[r2SCAN on HSE06 geometries] gallium arsenide (GaAs), Ga-site Na (NaGa), charge -1, spin 1/2, about C3v symmetry, nucleus: As with 4 Ga at 2.45 to 2.46 Å, 3.59 Å from the atom with the most spin, mean of 3 alike: eQV_zz/h at the ⁷⁵As nucleus = 6.43 MHz, spin density integrated over the atom's Voronoi cell = 0.046 electrons